## a-C:H (64 at.% C and 36 at.% H, 1.997 g/cm3)
r²SCAN+rVV10 results
remark: a learned potential made the glass
Young's modulus of elasticity: 168.289 GPa
average coordination number: 3.368
mean bond length ⟨d⟩: 1.468 Å
formation energy: 0.211 eV atom⁻¹
pressure P: 8.084 GPa

## a-SiN0.149 (2.263 g/cm3)
r²SCAN+rVV10 results
remark: a learned potential made the glass
Young's modulus of elasticity: 118.004 GPa
mean bond length ⟨d⟩: 2.259 Å
formation energy: 0.032 eV atom⁻¹
pressure P: -3.084 GPa

## a-C:H (87 at.% C and 13 at.% H, 2.854 g/cm3)
r²SCAN+rVV10 results
remark: a learned potential made the glass
Young's modulus of elasticity: 580.237 GPa
average coordination number: 3.614
mean bond length ⟨d⟩: 1.510 Å
formation energy: 0.477 eV atom⁻¹
pressure P: 11.996 GPa

## a-SiC0.37 (2.174 g/cm3)
r²SCAN+rVV10 results
remark: a learned potential made the glass
Young's modulus of elasticity: 116.129 GPa
mean bond length ⟨d⟩: 2.148 Å
formation energy: 0.359 eV atom⁻¹
pressure P: -5.925 GPa

## a-SiN:H (72 at.% Si, 6 at.% N and 22 at.% H, 1.981 g/cm3)
r²SCAN+rVV10 results
remark: a learned potential made the glass
Young's modulus of elasticity: 70.166 GPa
average coordination number: 3.900
mean bond length ⟨d⟩: 2.288 Å
formation energy: 0.120 eV atom⁻¹
pressure P: -0.012 GPa

## amorphous C82Si18 at 2.213 g/cm³
r²SCAN+rVV10 results
remark: a learned potential made the glass
Young's modulus of elasticity: 206.444 GPa
average coordination number: 3.270
mean bond length ⟨d⟩: 1.633 Å
formation energy: 0.569 eV atom⁻¹
pressure P: -1.961 GPa

## amorphous B67C15N12H6 at 1.800 g/cm³
r²SCAN+rVV10 results
remark: a learned potential made the glass
Young's modulus of elasticity: 167.432 GPa
average coordination number: 4.269
mean bond length ⟨d⟩: 1.675 Å
formation energy: 0.041 eV atom⁻¹
pressure P: -4.191 GPa

## a-BCN:H (55 at.% B, 6 at.% C, 16 at.% N and 23 at.% H, 2.103 g/cm3)
r²SCAN+rVV10 results
remark: a learned potential made the glass
Young's modulus of elasticity: 229.508 GPa
average coordination number: 4.610
mean bond length ⟨d⟩: 1.671 Å
formation energy: -0.237 eV atom⁻¹
pressure P: 3.357 GPa

## a-SiB:H (62 at.% Si, 33 at.% B and 5 at.% H, 2.071 g/cm3)
r²SCAN+rVV10 results
remark: a learned potential made the glass
Young's modulus of elasticity: 108.013 GPa
average coordination number: 4.496
mean bond length ⟨d⟩: 2.138 Å
formation energy: 0.307 eV atom⁻¹
pressure P: -3.570 GPa

## a-SiC:H (13 at.% Si, 70 at.% C and 17 at.% H, 2.682 g/cm3)
r²SCAN+rVV10 results
remark: a learned potential made the glass
Young's modulus of elasticity: 306.034 GPa
average coordination number: 3.610
mean bond length ⟨d⟩: 1.637 Å
formation energy: 0.423 eV atom⁻¹
pressure P: 10.819 GPa

## a-SiC1.667N0.364 (2.682 g/cm3)
r²SCAN+rVV10 results
remark: a learned potential made the glass
Young's modulus of elasticity: 249.099 GPa
average coordination number: 3.510
mean bond length ⟨d⟩: 1.752 Å
formation energy: 0.172 eV atom⁻¹
pressure P: -1.977 GPa

## amorphous B70N30 at 2.230 g/cm³
r²SCAN+rVV10 results
remark: a learned potential made the glass
Young's modulus of elasticity: 234.726 GPa
average coordination number: 4.045
mean bond length ⟨d⟩: 1.635 Å
formation energy: -0.421 eV atom⁻¹
pressure P: -1.583 GPa

## amorphous C44Si36H20 at 2.317 g/cm³
r²SCAN+rVV10 results
remark: a learned potential made the glass
Young's modulus of elasticity: 186.899 GPa
mean bond length ⟨d⟩: 1.897 Å
formation energy: 0.111 eV atom⁻¹
pressure P: -5.735 GPa

## amorphous silicon-carbon-nitrogen-oxygen (65 at.% Si, 8 at.% C, 18 at.% N and 9 at.% O, 2.671 g/cm3)
r²SCAN+rVV10 results
remark: a learned potential made the glass
Young's modulus of elasticity: 159.510 GPa
mean bond length ⟨d⟩: 2.031 Å
formation energy: -0.500 eV atom⁻¹
pressure P: -0.522 GPa

## amorphous silicon-oxygen (93 at.% Si and 7 at.% O, 2.376 g/cm3)
r²SCAN+rVV10 results
remark: a learned potential made the glass
Young's modulus of elasticity: 114.479 GPa
average coordination number: 3.843
mean bond length ⟨d⟩: 2.298 Å
formation energy: -0.025 eV atom⁻¹
pressure P: 1.508 GPa

## amorphous C95H5 at 3.186 g/cm³
r²SCAN+rVV10 results
remark: a learned potential made the glass
Young's modulus of elasticity: 782.107 GPa
average coordination number: 3.791
mean bond length ⟨d⟩: 1.525 Å
formation energy: 0.549 eV atom⁻¹
pressure P: 11.832 GPa

## a-C:H (69 at.% C and 31 at.% H, 2.540 g/cm3)
r²SCAN+rVV10 results
remark: a learned potential made the glass
Young's modulus of elasticity: 414.913 GPa
average coordination number: 3.622
mean bond length ⟨d⟩: 1.504 Å
formation energy: 0.318 eV atom⁻¹
pressure P: 16.728 GPa

## amorphous Si37C31H18N14 at 2.300 g/cm³
r²SCAN+rVV10 results
remark: a learned potential made the glass
Young's modulus of elasticity: 170.991 GPa
mean bond length ⟨d⟩: 1.861 Å
formation energy: -0.153 eV atom⁻¹
pressure P: -4.921 GPa

## a-BC:H (33 at.% B, 42 at.% C and 25 at.% H, 2.004 g/cm3)
r²SCAN+rVV10 results
remark: a learned potential made the glass
Young's modulus of elasticity: 186.977 GPa
average coordination number: 3.913
mean bond length ⟨d⟩: 1.604 Å
formation energy: 0.226 eV atom⁻¹
pressure P: 2.798 GPa

## a-SiC:H (7 at.% Si, 53 at.% C and 40 at.% H, 1.831 g/cm3)
r²SCAN+rVV10 results
remark: a learned potential made the glass
Young's modulus of elasticity: 98.768 GPa
average coordination number: 3.444
mean bond length ⟨d⟩: 1.598 Å
formation energy: 0.154 eV atom⁻¹
pressure P: 2.899 GPa

## a-SiB0.852 (2.267 g/cm3)
r²SCAN+rVV10 results
remark: a learned potential made the glass
Young's modulus of elasticity: 143.316 GPa
average coordination number: 4.723
mean bond length ⟨d⟩: 2.065 Å
formation energy: 0.300 eV atom⁻¹
pressure P: -4.023 GPa

## a-B:H (73 at.% B and 27 at.% H, 1.311 g/cm3)
r²SCAN+rVV10 results
remark: a learned potential made the glass
Young's modulus of elasticity: 62.916 GPa
average coordination number: 5.955
mean bond length ⟨d⟩: 1.793 Å
formation energy: 0.122 eV atom⁻¹
pressure P: -1.564 GPa

## amorphous silicon-oxygen-hydrogen (74 at.% Si, 7 at.% O and 19 at.% H, 2.153 g/cm3)
r²SCAN+rVV10 results
remark: a learned potential made the glass
Young's modulus of elasticity: 85.367 GPa
average coordination number: 3.822
mean bond length ⟨d⟩: 2.279 Å
formation energy: -0.079 eV atom⁻¹
pressure P: 1.613 GPa

## a-C:H (78 at.% C and 22 at.% H, 2.362 g/cm3)
r²SCAN+rVV10 results
remark: a learned potential made the glass
Young's modulus of elasticity: 307.374 GPa
average coordination number: 3.378
mean bond length ⟨d⟩: 1.486 Å
formation energy: 0.403 eV atom⁻¹
pressure P: 6.291 GPa

## a-C:H (86 at.% C and 14 at.% H, 3.024 g/cm3)
r²SCAN+rVV10 results
remark: a learned potential made the glass
Young's modulus of elasticity: 669.968 GPa
average coordination number: 3.701
mean bond length ⟨d⟩: 1.512 Å
formation energy: 0.488 eV atom⁻¹
pressure P: 21.656 GPa

## a-Si:H (93 at.% Si and 7 at.% H, 2.303 g/cm3)
r²SCAN+rVV10 results
remark: a learned potential made the glass
Young's modulus of elasticity: 111.465 GPa
mean bond length ⟨d⟩: 2.351 Å
formation energy: 0.255 eV atom⁻¹
pressure P: 1.191 GPa

## amorphous Si78C22 at 2.201 g/cm³
r²SCAN+rVV10 results
remark: a learned potential made the glass
Young's modulus of elasticity: 120.680 GPa
mean bond length ⟨d⟩: 2.194 Å
formation energy: 0.314 eV atom⁻¹
pressure P: -5.547 GPa

## a-SiB0.822N0.4 (2.664 g/cm3)
r²SCAN+rVV10 results
remark: a learned potential made the glass
Young's modulus of elasticity: 204.301 GPa
average coordination number: 4.327
mean bond length ⟨d⟩: 1.942 Å
formation energy: -0.082 eV atom⁻¹
pressure P: 2.473 GPa

## a-SiN0.493 (2.327 g/cm3)
r²SCAN+rVV10 results
remark: a learned potential made the glass
Young's modulus of elasticity: 141.801 GPa
average coordination number: 3.580
mean bond length ⟨d⟩: 2.050 Å
formation energy: -0.395 eV atom⁻¹
pressure P: -5.957 GPa

## amorphous Si38C33N29 at 2.188 g/cm³
r²SCAN+rVV10 results
remark: a learned potential made the glass
Young's modulus of elasticity: 145.025 GPa
average coordination number: 3.297
mean bond length ⟨d⟩: 1.774 Å
formation energy: -0.096 eV atom⁻¹
pressure P: -4.552 GPa